compound  case  functional  remark  adsorption energy prior to reaction, negative for binding [eV]  reaction energy from separated reactants to product [eV]  E(product, best site found) − E(separated reactants) [eV]
α-cristobalite SiO2(101) with 4.9 single silanols per nm²  reaction O-Fe(C5H5)* + O3 → O-Fe(C5H5O3)* (oxidant's insertion; following O-H* + FeCp2 → O-Fe(C5H5)* + CpH; the grafted Fe is bonded to one O and one OH of the surface), 1.63 nm² cell  rev-vdW-DF2//r2SCAN+rVV10  not checked against measurements  -0.78  -1.21  -1.65